Calculated properties

With PET-OMat-S (machine-learned potential), we obtain for MoP [P63/mmc] (+2% biaxial strain in the (0001) plane, other dimensions held) a strain energy of 13.29 meV/atom and a mean in-plane stress σ∥ (positive = tensile) of 7.163 GPa.
With r²SCAN, we obtain for Al2Sc2YN5 [R3m] ((0001) in-plane biaxial strain of -3%, no out-of-plane cell relaxation) a strain energy of 35.86 meV/atom and a mean in-plane stress σ∥ (positive = tensile) of -18.50 GPa.
Calculations on Al2Ga4As3Sb3 [P3m1] (-3% biaxial strain parallel to (0001)) with PBEsol yield a strain energy of 20.54 meV/atom and a mean in-plane stress σ∥ (positive = tensile) of -4.367 GPa.
Calculations on In4GaN5 [I-4] (+2.4% biaxial strain in the (001) plane, other dimensions held) with GFN1-xTB (tight binding) yield a strain energy of 9.924 meV/atom and a mean in-plane stress σ∥ (positive = tensile) of 3.873 GPa.
Calculations on C5H4N2O3S2 [P-1] (-2.4% biaxial strain parallel to (001)) with rVV10 yield a strain energy of 1.745 meV/atom and a mean in-plane stress σ∥ (positive = tensile) of -1.109 GPa.
With PBEsol, we obtain for Sn2GeSeTe2 [P3m1] (-3% biaxial strain in the (0001) plane, other dimensions held) a strain energy of 18.33 meV/atom and a mean in-plane stress σ∥ (positive = tensile) of -3.559 GPa.
With r²SCAN, we obtain for TaScBa2O6 [P4/mmm] (-1% uniaxial deformation along [001]) a strain energy of 1.263 meV/atom and a uniaxial stress (tension positive) of -2.485 GPa.
With Stillinger-Weber (force field), we obtain for ZnHg3Se4 [Amm2] (+1% biaxial strain parallel to (100)) a strain energy of 1.500 meV/atom and a mean in-plane stress σ∥ (positive = tensile) of 0.898 GPa.